[PBEsol+U] BeZnTe2 (P-4m2): average electronic part of the relative permittivity = 8.031, long-wavelength index of refraction (isotropic average) = 2.834, birefringence Δn (n_e − n_o) = 0.009
[PBEsol] AgBa2P (No. 166) (remark: doubtful): average electronic part of the relative permittivity = 11.17, isotropic average of the lattice thermal conductivity tensor at 300 K = 0.890 W/(m K), κ_L perpendicular to c at 300 K = 0.952 W/(m K), lattice thermal conductivity in the c direction at 300 K = 0.767 W/(m K), isotropic average of the lattice thermal conductivity tensor at 300 K in the absence of isotopic disorder = 0.892 W/(m K), long-wavelength index of refraction (isotropic average) = 3.342